Calculated properties

We ran r2SCAN+U on KCrCl3 (space group Cc) and found that its largest altermagnetic splitting between spin-up and spin-down bands is 0.16 eV, its mean altermagnetic band splitting is 0.060 eV and its stabilization energy of the best altermagnetic state over the best non-altermagnetic state is 11.5 meV per magnetic atom.

We ran r2SCAN+rVV10 on Na4Fe2ZnAs4 (space group I-42m) and found that its largest altermagnetic splitting between spin-up and spin-down bands is 0.63 eV, its mean altermagnetic band splitting is 0.116 eV and its stabilization energy of the best altermagnetic state over the best non-altermagnetic state is 9.5 meV per magnetic atom.